Computed values

[TASK] N on O's site near the interface of amorphous SiO2 on amorphous InGaZnO4 (model 2), 1.5 Å into the amorphous InGaZnO4 from interface 1 (remark: one site in one model; a metastable level in HSE06; the glass itself may hold the carrier; an unsure charge correction; the same calculation in HSE06 missed its lab check): thermodynamic transition level ε(+3/+2) relative to the valence band maximum of amorphous InGaZnO4 = 0.61 eV
[HISS] an O vacancy near the interface of amorphous Al2O3 on amorphous InGaZnO4, 5.1 Å into the amorphous InGaZnO4 from interface 2, at a site bonded to 2 In + 2 Zn (remark: one site in one model; one charge is only metastable; the glass itself may hold the carrier; includes a wider rearrangement of the stack; not converged with the cell's size; a lower structure may be missing; the same calculation in HSE06 missed its lab check): thermodynamic transition level ε(+2/+1) relative to the valence band maximum of amorphous InGaZnO4 = 4.04 eV